Calculated properties

formula, symmetry, case, functional, remark, result
TlPdLa, "P-62m, hexagonal", r2SCAN-relaxed structure, r2SCAN + Boltzmann transport with a constant relaxation time, this method missed its lab check on Hall coefficients for a constant mean free path; so anisotropic that a polycrystal's value can lie far from the mean, low-field ordinary Hall constant at 295 K for a field applied along the a direction (positive if hole-like) 3.07 ×10⁻¹⁰ m³/C; low-field ordinary Hall coefficient RH at 295 K for B ∥ c 13.8 ×10⁻¹⁰ m³/C; orientationally averaged weak-field ordinary Hall coefficient at 295 K 6.65 ×10⁻¹⁰ m³/C
MnP-type MoAs, "Pnma, orthorhombic", "r2SCAN-relaxed structure, b < a < c", HSE06 + Boltzmann transport with a constant relaxation time, the same calculation in r2SCAN missed its lab check on Hall coefficients for a constant mean free path, "low-field ordinary Hall constant at 295 K for a field applied along the a direction (positive if hole-like) -2.03 ×10⁻¹⁰ m³/C; ordinary RH (B ∥ b, B → 0, 295 K) -6.24 ×10⁻¹⁰ m³/C; low-field ordinary Hall coefficient RH at 295 K for B ∥ c 3.43 ×10⁻¹⁰ m³/C; orientationally averaged weak-field ordinary Hall coefficient at 295 K -1.61 ×10⁻¹⁰ m³/C"
Pt5Ti3, "Ibam, orthorhombic", "r²SCAN geometry, a < c < b setting", r2SCAN+SOC + Boltzmann transport with a constant mean free path, the same calculation in r2SCAN missed its lab check, "low-field ordinary Hall constant at 295 K for a field applied along the a direction (positive if hole-like) 2.82 ×10⁻¹⁰ m³/C; ordinary RH (B ∥ b, B → 0, 295 K) -0.886 ×10⁻¹⁰ m³/C; low-field ordinary Hall coefficient RH at 295 K for B ∥ c 6.25 ×10⁻¹⁰ m³/C; orientationally averaged weak-field ordinary Hall coefficient at 295 K 2.73 ×10⁻¹⁰ m³/C"
Nb7P4, "C2/m, monoclinic", "r2SCAN-relaxed structure, b < c < a", r2SCAN+SOC + Boltzmann transport with a constant relaxation time, the same calculation in r2SCAN missed its lab check on Hall coefficients for a constant mean free path, orientationally averaged weak-field ordinary Hall coefficient at 295 K -4.56 ×10⁻¹⁰ m³/C
Sr2N, "R-3m, rhombohedral", r2SCAN-relaxed structure, r2SCAN+SOC + Boltzmann transport with a constant relaxation time, "the same calculation in r2SCAN missed its lab check on Hall coefficients for a constant mean free path; without dispersion, so weakly bound layers or chains may lie too far apart; so anisotropic that a polycrystal's value can lie far from the mean", low-field ordinary Hall constant at 295 K for a field applied along the a direction (positive if hole-like) -8.42 ×10⁻¹⁰ m³/C; low-field ordinary Hall coefficient RH at 295 K for B ∥ c -5.87 ×10⁻¹⁰ m³/C; orientationally averaged weak-field ordinary Hall coefficient at 295 K -7.57 ×10⁻¹⁰ m³/C
NaPd3O4, Pm-3n, r2SCAN structure, HSE06 + Boltzmann transport with a constant mean free path, the same calculation in r2SCAN missed its lab check, ordinary low-field Hall coefficient RH at 295 K (negative for electrons) 0.994 ×10⁻¹⁰ m³/C
CsCl-type GaRu, -, r2SCAN-relaxed structure, LAK + Boltzmann transport with a constant relaxation time, the same calculation in r2SCAN missed its lab check on Hall coefficients for a constant mean free path, ordinary low-field Hall coefficient RH at 295 K (negative for electrons) 1.40 ×10⁻¹⁰ m³/C
Au2Ca5, "C2/c, monoclinic", "r2SCAN-relaxed structure, b < c < a", LAK + Boltzmann transport with a constant relaxation time, the same calculation in r2SCAN missed its lab check on Hall coefficients for a constant mean free path; the mean Hall coefficient's sign depends on the scattering that is assumed, orientationally averaged weak-field ordinary Hall coefficient at 295 K -0.896 ×10⁻¹⁰ m³/C
Mo5Ge3, "I4/mcm, tetragonal", r2SCAN-relaxed structure, HSE06 + Boltzmann transport with a constant relaxation time, the same calculation in r2SCAN missed its lab check on Hall coefficients for a constant mean free path, low-field ordinary Hall constant at 295 K for a field applied along the a direction (positive if hole-like) -3.27 ×10⁻¹⁰ m³/C; low-field ordinary Hall coefficient RH at 295 K for B ∥ c 4.67 ×10⁻¹⁰ m³/C; orientationally averaged weak-field ordinary Hall coefficient at 295 K -0.624 ×10⁻¹⁰ m³/C
InNi2La2, "Pbam, orthorhombic", "at the r2SCAN equilibrium geometry, lattice constants ordered c < a < b", r2SCAN+SOC + Boltzmann transport with a constant relaxation time, the same calculation in r2SCAN missed its lab check on Hall coefficients for a constant mean free path; so anisotropic that a polycrystal's value can lie far from the mean, "low-field ordinary Hall constant at 295 K for a field applied along the a direction (positive if hole-like) 0.630 ×10⁻¹⁰ m³/C; ordinary RH (B ∥ b, B → 0, 295 K) -2.01 ×10⁻¹⁰ m³/C; low-field ordinary Hall coefficient RH at 295 K for B ∥ c -12.7 ×10⁻¹⁰ m³/C; orientationally averaged weak-field ordinary Hall coefficient at 295 K -4.68 ×10⁻¹⁰ m³/C"
CuHf4P, "P4/mcc, tetragonal", r2SCAN-relaxed structure, r2SCAN + Boltzmann transport with a constant relaxation time, this method missed its lab check on Hall coefficients for a constant mean free path, low-field ordinary Hall constant at 295 K for a field applied along the a direction (positive if hole-like) 1.22 ×10⁻¹⁰ m³/C; low-field ordinary Hall coefficient RH at 295 K for B ∥ c 1.91 ×10⁻¹⁰ m³/C; orientationally averaged weak-field ordinary Hall coefficient at 295 K 1.45 ×10⁻¹⁰ m³/C
Ir3Li, "Imm2, orthorhombic", "r²SCAN geometry, a < c < b setting", r2SCAN+SOC + Boltzmann transport with a constant mean free path, the same calculation in r2SCAN missed its lab check, "low-field ordinary Hall constant at 295 K for a field applied along the a direction (positive if hole-like) 1.21 ×10⁻¹⁰ m³/C; ordinary RH (B ∥ b, B → 0, 295 K) 0.858 ×10⁻¹⁰ m³/C; low-field ordinary Hall coefficient RH at 295 K for B ∥ c 1.30 ×10⁻¹⁰ m³/C; orientationally averaged weak-field ordinary Hall coefficient at 295 K 1.12 ×10⁻¹⁰ m³/C"
MgCuAl2, "Cmcm, orthorhombic", "r²SCAN geometry, a < c < b setting", r2SCAN + Boltzmann transport with a constant mean free path, this method missed its lab check, "low-field ordinary Hall constant at 295 K for a field applied along the a direction (positive if hole-like) 2.85 ×10⁻¹⁰ m³/C; ordinary RH (B ∥ b, B → 0, 295 K) 3.54 ×10⁻¹⁰ m³/C; low-field ordinary Hall coefficient RH at 295 K for B ∥ c 2.75 ×10⁻¹⁰ m³/C; orientationally averaged weak-field ordinary Hall coefficient at 295 K 3.05 ×10⁻¹⁰ m³/C"
Ni2SrP4, "Fddd, orthorhombic", "structure optimized with r2SCAN, axes chosen so that c > b > a", r2SCAN + Boltzmann transport with a constant relaxation time, this method missed its lab check on Hall coefficients for a constant mean free path, "low-field ordinary Hall constant at 295 K for a field applied along the a direction (positive if hole-like) 0.929 ×10⁻¹⁰ m³/C; ordinary RH (B ∥ b, B → 0, 295 K) -5.36 ×10⁻¹⁰ m³/C; low-field ordinary Hall coefficient RH at 295 K for B ∥ c 4.48 ×10⁻¹⁰ m³/C; orientationally averaged weak-field ordinary Hall coefficient at 295 K 0.019 ×10⁻¹⁰ m³/C"
Co2YSi2, "I4/mmm, tetragonal", r2SCAN-relaxed structure, HSE06 + Boltzmann transport with a constant mean free path, the same calculation in r2SCAN missed its lab check; a component's sign depends on the scattering that is assumed, low-field ordinary Hall constant at 295 K for a field applied along the a direction (positive if hole-like) 3.59 ×10⁻¹⁰ m³/C; low-field ordinary Hall coefficient RH at 295 K for B ∥ c 0.741 ×10⁻¹⁰ m³/C; orientationally averaged weak-field ordinary Hall coefficient at 295 K 2.64 ×10⁻¹⁰ m³/C
low-temperature Sn2Ni3, -, "r2SCAN-relaxed structure, b < a < c", r2SCAN+SOC + Boltzmann transport with a constant relaxation time, the same calculation in r2SCAN missed its lab check on Hall coefficients for a constant mean free path, "low-field ordinary Hall constant at 295 K for a field applied along the a direction (positive if hole-like) 2.33 ×10⁻¹⁰ m³/C; ordinary RH (B ∥ b, B → 0, 295 K) 3.61 ×10⁻¹⁰ m³/C; low-field ordinary Hall coefficient RH at 295 K for B ∥ c -0.251 ×10⁻¹⁰ m³/C; orientationally averaged weak-field ordinary Hall coefficient at 295 K 1.89 ×10⁻¹⁰ m³/C"
antiperovskite InSc3N, "Pm-3m, cubic", r2SCAN-relaxed structure, PBEsol + Boltzmann transport with a constant mean free path, the same calculation in r2SCAN missed its lab check, ordinary low-field Hall coefficient RH at 295 K (negative for electrons) -3.86 ×10⁻¹⁰ m³/C
1T'-TaTe2, "C2/m, monoclinic", "r2SCAN-relaxed structure, b < c < a", HSE06 + Boltzmann transport with a constant mean free path, "the same calculation in r2SCAN missed its lab check; without dispersion, so weakly bound layers or chains may lie too far apart; so anisotropic that a polycrystal's value can lie far from the mean", orientationally averaged weak-field ordinary Hall coefficient at 295 K -6.70 ×10⁻¹⁰ m³/C
Rh2CsAs2, "I4/mmm, tetragonal", r2SCAN-relaxed structure, r2SCAN+SOC + Boltzmann transport with a constant mean free path, the same calculation in r2SCAN missed its lab check; so anisotropic that a polycrystal's value can lie far from the mean, low-field ordinary Hall constant at 295 K for a field applied along the a direction (positive if hole-like) -7.62 ×10⁻¹⁰ m³/C; low-field ordinary Hall coefficient RH at 295 K for B ∥ c -9.01 ×10⁻¹⁰ m³/C; orientationally averaged weak-field ordinary Hall coefficient at 295 K -8.09 ×10⁻¹⁰ m³/C
Ru2YGe2, "I4/mmm, tetragonal", r2SCAN-relaxed structure, HSE06 + Boltzmann transport with a constant relaxation time, the same calculation in r2SCAN missed its lab check on Hall coefficients for a constant mean free path, low-field ordinary Hall constant at 295 K for a field applied along the a direction (positive if hole-like) 3.26 ×10⁻¹⁰ m³/C; low-field ordinary Hall coefficient RH at 295 K for B ∥ c -1.11 ×10⁻¹⁰ m³/C; orientationally averaged weak-field ordinary Hall coefficient at 295 K 1.81 ×10⁻¹⁰ m³/C
Ga2Ta3, "P4/mbm, tetragonal", r2SCAN-relaxed structure, r2SCAN + Boltzmann transport with a constant relaxation time, this method missed its lab check on Hall coefficients for a constant mean free path; so anisotropic that a polycrystal's value can lie far from the mean, low-field ordinary Hall constant at 295 K for a field applied along the a direction (positive if hole-like) 3.42 ×10⁻¹⁰ m³/C; low-field ordinary Hall coefficient RH at 295 K for B ∥ c 0.035 ×10⁻¹⁰ m³/C; orientationally averaged weak-field ordinary Hall coefficient at 295 K 2.29 ×10⁻¹⁰ m³/C
Heusler Cu2ZrAl, Fm-3m, r2SCAN structure, r2SCAN + Boltzmann transport with a constant relaxation time, this method missed its lab check on Hall coefficients for a constant mean free path, ordinary low-field Hall coefficient RH at 295 K (negative for electrons) -2.24 ×10⁻¹⁰ m³/C
CoTa2, "I4/mcm, tetragonal", r2SCAN-relaxed structure, LAK + Boltzmann transport with a constant relaxation time, the same calculation in r2SCAN missed its lab check on Hall coefficients for a constant mean free path, low-field ordinary Hall constant at 295 K for a field applied along the a direction (positive if hole-like) 2.27 ×10⁻¹⁰ m³/C; low-field ordinary Hall coefficient RH at 295 K for B ∥ c -2.30 ×10⁻¹⁰ m³/C; orientationally averaged weak-field ordinary Hall coefficient at 295 K 0.749 ×10⁻¹⁰ m³/C
OsLuB2, "Pnma, orthorhombic", "r2SCAN-relaxed structure, b < a < c", r2SCAN + Boltzmann transport with a constant mean free path, "this method missed its lab check; a component's sign depends on the scattering that is assumed; the bands' parts of the mean Hall coefficient nearly cancel, so unequal scattering could change even its sign", "low-field ordinary Hall constant at 295 K for a field applied along the a direction (positive if hole-like) -10.5 ×10⁻¹⁰ m³/C; ordinary RH (B ∥ b, B → 0, 295 K) 5.00 ×10⁻¹⁰ m³/C; low-field ordinary Hall coefficient RH at 295 K for B ∥ c -0.095 ×10⁻¹⁰ m³/C; orientationally averaged weak-field ordinary Hall coefficient at 295 K -1.85 ×10⁻¹⁰ m³/C"